First-principles data

Formula & Case & Method & Remark & max. He depth relative to the highest host atom (positive below, negative above) [angstrom] & Projectile–W distance of closest approach [angstrom] & Maximum W recoil energy in the slab [eV] \\
\hline
bare W(100) & one impact of a neutral 8 eV He atom, incident along the normal, on a line that passes 0.90 Å from W at the top and 1.31 Å from W 1.5 Å below the top, slab at 0 K & r²SCAN molecular dynamics & one trajectory, not a mean & -0.81 & 1.32 & 0.32 \\